Computed values

crystal; case; method; remark; result
substitutional S on Si sites at the WSi2(110)/TiN(111) interface (tetragonal WSi2, N-terminated TiN); one solute atom per 0.71 nm², matched at 4:9 surface cells, rotated by 0.2°, TiN strained by 1.2% and 0.4%; GGA-PBEsol; "not checked against measurements; an idealized interface, with no sites tried inside the TiN"; energy change on moving the solute from a substitutional site in bulk WSi2 to the most stable segregation site -1.56 eV
Cl substituting for W at the coincidence interface of tetragonal WSi2(110) with Si-terminated 3C-SiC(111); substituting for W 0.5 Å from the interface plane, one solute atom per 0.71 nm², matched at 4:9 surface cells, rotated by 0.2°, SiC strained by -1.7% and -2.5%; r²SCAN; "not checked against measurements; an idealized interface, with no sites tried inside the SiC; the solute relaxes over 1 Å off that site"; segregation energy E_seg (zero: solute substituting in bulk WSi2, negative: bound) -3.45 eV
B replacing Si at the (112)[1-10] STGB in C11b WSi2; one solute atom per 0.82 nm²; GGA-PBEsol; "not checked against measurements; the solute relaxes over 1 Å off that site"; energy change on moving the solute from a substitutional site in bulk WSi2 to the most stable segregation site -1.46 eV
S_Si substitutional defect at the coincidence-site interface of tetragonal-phase WSi2(110) and Ta-terminated WC-structured TaN(0001); one solute atom per 0.71 nm², matched at 4:9 surface cells, rotated by 0.2°, TaN strained by 3.1% and 2.3%; r²SCAN; "not checked against measurements; an idealized interface, with no sites tried inside the TaN"; energy change on moving the solute from a substitutional site in bulk WSi2 to the most stable segregation site -1.37 eV